Calculated properties

PET-OMat-S (machine-learned potential) gives Al₄NiPd (P4/mmm) a c44 of 49.42 GPa.